Simulation summary

With DFT-PBEsol, we obtain for a neutral Ba vacancy in Ba2SrPd4Sn3 (P-4m2) (30-atom cell) a density of states within about 0.4 eV of the Fermi level of 0.570 states/eV per atom.
With DFT-r2SCAN, we obtain for a substitutional O impurity at the N site (ON) (site 1 of 3) in monoclinic Zr₆N₅ (C2/m) (1/15 substitution) a density of states within about 0.4 eV of the Fermi level of 0.370 states/eV per atom.
With DFT-PBEsol, we obtain for Sn on a lattice site (SnPt) in fcc platinum (1/27 substitution) a density of states within about 0.4 eV of the Fermi level of 1.321 states/eV per atom.
Calculations on a neutral Ca vacancy (VCa) in tetragonal Bi₄GaCa₂ (I4/mmm) (periodic cell with 28 atoms) with r2SCAN+SOC yield a density of states within about 0.4 eV of the Fermi level of 0.418 states/eV per atom.
Calculations on Nb substituting for Ti (3-fold site) in TiO (P-62m) (1 in 18) with DFT-HSE06 (remark: doubtful: the average over energy may be far from the value at the Fermi level itself, and can even change the other way) yield a density of states within about 0.4 eV of the Fermi level of 0.198 states/eV per atom.
With DFT-r2SCAN, we obtain for a substitutional W impurity at the Ta site (WTa) in rhombohedral Al₃CoTa₂ (R3̄m) (1/8 substitution) a density of states within about 0.4 eV of the Fermi level of 0.667 states/eV per atom.
With DFT-HSE06, we obtain for Cd substituting for Mn in CrMn2Si (Fm-3m) (1 in 16) a density of states within about 0.4 eV of the Fermi level of 0.246 states/eV per atom.
With DFT-r2SCAN, we obtain for orthorhombic Al₂In₂NAs₃ (Pmm2) a density of states within about 0.4 eV of the Fermi level of 0.050 states/eV per atom.
Calculations on a substitutional Li impurity at the Ag site (LiAg) in tetragonal Cu₆AgPt (P4/mmm) (1/4 substitution) with DFT-r2SCAN yield a density of states within about 0.4 eV of the Fermi level of 0.275 states/eV per atom.
With mBEEF, we obtain for La8P4S3 (C2/m) a density of states within about 0.4 eV of the Fermi level of 0.549 states/eV per atom.
With DFT-PBEsol, we obtain for neutral Al on the Cu site (AlCu) in hexagonal AlCuTi (P6̄m2) (periodic cell with 36 atoms) a density of states within about 0.4 eV of the Fermi level of 0.721 states/eV per atom.
Calculations on orthorhombic Al₃Ga₄MgBa₂ (C222) with DFT-PBEsol yield a density of states within about 0.4 eV of the Fermi level of 0.308 states/eV per atom.